Simulation summary

## [Ga(HS)(H2O)5]²⁺ complex in water, octahedral, singlet; ligand, in any protonation state: sulfide
B3LYP-D4/C-PCM with no outer waters results
bond length from Ga to HS: 2.277 Å
shortest bond length from Ga to water: 2.052 Å
longest bond length from Ga to water: 2.064 Å

## amorphous Al2O3 with 7.2 OH/nm², reaction [C3H7O]* + MoO2Cl2 → Cl* + [C3H7O]MoO2Cl at a full inhibitor layer of isopropanol (bound by iPrOH + OH* → C3H7O* + H2O; 3.6 per nm²), 1.11 nm² periodic slab model
r²SCAN+rVV10 results
remark: not checked against measurements; one patch of a glass that a learned potential made; the slab has a lower form
reaction energy (from the separated reactants to the separated products): 0.24 eV

## product complex for the gas-phase abstraction reaction TaBr5 + SiCl3 → TaBr4 + SiBrCl3, total electron spin 1/2
ωB97M-V//ωB97X-D3(BJ) results
remark: not checked against measurements; strong spin-orbit coupling is left out
enthalpy at 298 K relative to the separated reactants: -120.5 kJ/mol

## AbA CbC configuration of the heterobilayer formed by H-MoSTe (bottom-up atomic sequence S/Mo/Te) over WSe2, sites labeled bottom to top, uppercase for anions and lowercase for cations, strained to the same lattice parameter
HSE06 on r²SCAN+rVV10 geometries results
remark: not checked against measurements
calculated band gap: 0.80 eV

## Mo(110)–amorphous Al2O3–Mo(110) junction with O added at an areal density of 6.2 nm⁻², O atom (bonded to 3 Al at 1.76 to 2.03 Å; 2.7 Å from the defect's centre; 5.3 Å into the amorphous Al2O3 from the electrode's outer plane) at interstitial O (3.5 Å into the amorphous Al2O3 from the electrode's outer plane) in a stack
PBEsol ΔSCF on r²SCAN geometries results
remark: atoms' shifts narrowly missed their lab check; one small model of the interface; the stack has a lower, rebuilt form; includes a wider rearrangement of the stack; the shift's zero is unsure by a few tenths of an eV
core-level O 1s binding-energy shift (relative to the mean line 3 to 5.5 Å from the metal in the amorphous Al2O3 without the defect): -0.28 eV
initial-state part of the O 1s shift (relative to the mean line 3 to 5.5 Å from the metal in the amorphous Al2O3 without the defect): -0.49 eV
final-state (screening) part of the O 1s shift (relative to the mean line 3 to 5.5 Å from the metal in the amorphous Al2O3 without the defect): 0.21 eV

## CH3CH2CH2CH2(ads) → CH3CH2CH2CH(ads) + H(ads) on Si-terminated Mo3Si(110)
r²SCAN+rVV10//rev-vdW-DF2 results
remark: the same calculation in rev-vdW-DF2 missed its lab check
activation barrier from the adsorbed reactant: 1.08 eV

## wurtzite Al0.67Sc0.33N with 8.33% B on the cation sublattice, (0001) layer biaxially strained by +3%, one Al28Sc16B4N48 quasirandom cell, no configurational averaging
r²SCAN+rVV10 results
mean Born effective charge of N (perpendicular to c): -2.77 e
mean Born effective charge of N (along c): -3.05 e

## the reaction SiBrI* → SiI* + Br* on Si/Ti-terminated C54-TiSi2(131) (axes a < b < c)
r²SCAN+rVV10//rev-vdW-DF2 results
remark: the same calculation in rev-vdW-DF2 missed its lab check; a bond is so stretched that an adsorbate may be little more than its pieces; the barrier may be far too high, as the path may not begin at the reactant's lowest pose; the saddle is mainly another motion than the bond's breaking
activation barrier from the adsorbed reactant: 0.98 eV

## SiH3-H + HO2⁻ reaction (Si–H oxidation in water), multistep oxidation in 1 M etchant with 3 extra explicit solvent waters
ωB97M-V/C-PCM//B3LYP-D4 results
remark: this method missed its lab check; the change with temperature is unreliable
log10 of the Eyring rate per bond in s⁻¹ (80 °C, 1 mol/L of etchant): 0.6

## near-interface regular Zn–O bond, a-Al2O3 on a-In3GaZn2O8, 0.6 Å into the amorphous In3GaZn2O8 from interface 2, total charge 0, reaction: Zn-O + H2 → Zn-H + H-O
HSE06 + transition-state theory with a kT/h prefactor results
remark: one path at one site in one model; may include a change elsewhere in the stack; not checked against measurements
log10 of the zero-point-corrected reverse rate per second (at 125 °C): -1.2
log10 of the zero-point-corrected reverse rate per second (at 400 °C): 4.8

## Ru(OH)* → Ru* + OH* on the Ru(0001) surface
non-spin-polarized r²SCAN+rVV10//rev-vdW-DF2 in VASP results
remark: the same calculation in rev-vdW-DF2 missed its lab check; these minima needn't be the lowest
forward barrier from the local minimum just before the transition state: 0.183 eV
reverse barrier from the local minimum just after the transition state: 0.371 eV

## conversion of adsorbed CH3CH(CH3)NC and adsorbed oxygen into adsorbed CH3CH(CH2)NC and adsorbed OH on Ni(111)
r²SCAN+rVV10//rev-vdW-DF2 results
remark: not checked against measurements
reaction energy (each species adsorbed separately): 0.38 eV